DFT results

When the dissociation of adsorbed CH2CHCH into adsorbed CH2CHC and H on the Co/Si-terminated CoSi(100) surface is calculated with optB88-vdW//rev-vdW-DF2 (remark: not checked against measurements), the reaction energy relative to isolated adsorbed species, without coadsorbate interactions is 0.46 eV.
When rutile TiO2 with 1 Mg for Ti and 1 O vacancy in 8 formula units (lowest arrangement found, (110) film clamped to the lattice of SnO2, space group P1) is calculated with r²SCAN+rVV10 (remark: not checked against measurements; for one orientation of the dopants), the average bond length d_av of Mg is 2.052 Å, the shortest nearest-neighbour bond length at Mg sites is 2.006 Å, the effective coordination number (ECoN) of Mg is 5, the maximum Mg displacement from the ideal position is 0.23 Å, the average bond length d_av of Ti is 1.909 Å and the shortest nearest-neighbour bond length at Ti sites is 1.747 Å.